First-principles data

[HSE06] KAu3S2 (R-3m): theoretical least direct gap = 3.81 eV
[r2SCAN] CdFeF5 (C2/c): theoretical least direct gap = 2.39 eV
[HSE06] Ga2HfS4 (P-3m1): theoretical least direct gap = 2.28 eV
[r²SCAN+rVV10] silver bismuth selenide (P63mc): theoretical least direct gap = 0.93 eV
[HSE06] TlLuSe2 (R-3m): theoretical least direct gap = 2.51 eV
[HSE06] Li3LaAs2 (P-3m1): theoretical least direct gap = 1.36 eV
[HSE06] Cs3Au3Sb2 (R-3m): theoretical least direct gap = 1.80 eV, density = 6.63 g/cm³, energy above competing phases = -109 meV/atom
[r²SCANh] ZnBe2MoN4 (P-42m): theoretical least direct gap = 3.03 eV, density = 4.99 g/cm³